Computed values

Crystal & System & Functional & Remark & Binding energy before reaction (negative if bound) [eV] \\
\hline
Si$_{0.75}$Ge$_{0.25}$ (001) 2x1, clean, fully strained to Si, in-plane strain −1.0% & reaction AsH3(g) → AsH2* + H* (dissociative adsorption) at the two atoms of one dimer (bare Ge and bare Ge), 2.36 nm² cell & r²SCAN+rVV10 & not checked against measurements; one random arrangement of the alloy; the adsorbed state is at another site & -0.97 \\